DFT results

wurtzite GaN [P63mc], Li on Ga's site next to Sc on Ga's site, charge -1, spin 1/2, about C1 symmetry, nucleus: Ga with 4 N at 1.92 to 1.95 Å, 1.95 Å from the atom with the most spin; PBEsol on HSE06 geometries; ⁶⁹Ga quadrupole coupling constant: 9.25 MHz; ∫(ρ↑ − ρ↓) dV over the atom's Voronoi cell: 0.000 electrons